LaNi2Ga2 in No. 70 was studied in r²SCAN, where its imaginary part of the interband dielectric function at 0.5 eV equals 98, its imaginary part of the interband dielectric function at 0.75 eV equals 53, its imaginary part of the interband dielectric function at 1 eV equals 28, its imaginary part of the interband dielectric function at 1.25 eV equals 19, its imaginary part of the interband dielectric function at 1.5 eV equals 18 and its imaginary part of the interband dielectric function at 2 eV equals 13.
Within r²SCAN, La2In5Ge in No. 55 is found to have a colour parameter L* of 88, a CIE a* of -1, a yellowness (b*) of 3 and a CIE 1976 a,b chroma of 3.
Mg3Mn2Si4O14 in No. 15 was studied in r2SCAN+U shifted to the HSE06 gap, where its n (λ = 589 nm, E nearly ⊥ bc) equals 1.72, its b-axis refractive index at 589 nm equals 1.72 and its refractive index (589 nm, 4° from c) equals 1.78.
Within r²SCAN, ScRhGa in No. 189 is found to have a plasma energy of 3.21 eV, an rms electron group velocity at EF of 3.38 ×10⁵ m/s, a resistivity–mean free path product (ρλ) of 17.8 ×10⁻¹⁶ Ω m², a lowest plasma frequency ωp of 2.70 eV, a largest principal value of ωp of 4.05 eV and a ρλ along the most favorable axis of 11.5 ×10⁻¹⁶ Ω m².
Cu3Zn4 in No. 176 was studied in r²SCAN, where its C_abs/V of a small sphere in water (400–700 nm) equals 21 μm²/μm³ and its C_abs/V of a small sphere in water (700–1350 nm) equals 1.1 μm²/μm³.
Within r2SCAN+U, Tl2ZnMnF6 in Fm-3m is found to have a Mn-site μ_spin magnitude (incl. SOC) of 4.28 μB.
Within r²SCAN, Cu5AgAl6 in No. 10 is found to have an avg. Bader charge (Cu) of -1.05 e, an avg. Bader charge (Ag) of -1.47 e and an avg. Bader charge (Al) of 1.12 e.
Within r2SCAN+U, La2NiInO6 in No. 14 is found to have a Pugh's ratio B/G of 2.37, a speed of longitudinal sound waves of 5.68 km s⁻¹, a transverse speed of sound of 2.95 km s⁻¹, an average sound speed v_avg of 3.30 km s⁻¹, a Debye characteristic temperature of 419 K and a minimal lattice thermal conductivity (k_min) of 1.2 W/m·K.
Rb4Np3SbTe8 in No. 166 was studied in r2SCAN+rVV10, where its Sb–Te nearest-neighbor distance equals 3.12 Å, its Np–Te nearest-neighbor distance equals 3.17 Å and its Rb–Te nearest-neighbor distance equals 3.62 Å.
Mn2Co2NiIrAl2 in No. 115 was studied in r²SCAN, where its EFG Vzz (Mn) equals 1.57 ×10²¹ V/m², its Mn quadrupolar asymmetry parameter ηQ equals 0.90, its absolute value of the nuclear quadrupole coupling constant of manganese equals 12.5 MHz, its highest ν_NQR(Mn) equals 3.36 MHz, its EFG Vzz (Ni) equals -0.06 ×10²¹ V/m² and its Ni quadrupolar asymmetry parameter ηQ equals 0.00.
Within r²SCAN, La6Cu2Sn7 in C2/m is found to have a modulus of hydrostatic compression of 61.2 GPa.
Within r²SCAN, BaGeN2 in No. 122 is found to have an EFG Vzz (Ba) of 9.05 ×10²¹ V/m², a Ba quadrupolar asymmetry parameter ηQ of 0.00, an absolute value of the nuclear quadrupole coupling constant of barium of 51.7 MHz, a highest ν_NQR(Ba) of 25.8 MHz, an EFG Vzz (Ge) of 3.47 ×10²¹ V/m² and a Ge quadrupolar asymmetry parameter ηQ of 0.00.
Within r²SCAN, LaCu2AlGe in No. 129 is found to have an elastic stiffness C11 of 188 GPa, an elastic stiffness C12 of 39.0 GPa, an elastic stiffness C13 of 74.1 GPa, an elastic stiffness C33 of 139 GPa, an elastic stiffness C44 of 70.2 GPa and an elastic stiffness C66 of 52.6 GPa.
Y2ZrZn6 in No. 191 was studied in r²SCAN, where its density of states at the Fermi level equals 0.52 per eV per atom.
C12H12Ho2N2O16 in No. 2 was studied in r2SCAN+rVV10, where its H–O nearest-neighbor distance equals 0.97 Å, its H–C nearest-neighbor distance equals 1.09 Å, its C–O nearest-neighbor distance equals 1.25 Å, its N–C nearest-neighbor distance equals 1.33 Å and its Ho–O nearest-neighbor distance equals 2.23 Å.
Ba2MgIrO6 in No. 225 was studied in r2SCAN shifted to the HSE06 gap, where its n∞ equals 2.46, its optical dielectric constant equals 6.07, its RI at 589 nm equals 3.16, its threshold energy for direct absorption of 1 per micrometer equals 2.15 eV, its calculated optical absorption onset relative to Eg equals 0.51 eV and its threshold energy for direct absorption of 10 per micrometer equals 2.24 eV.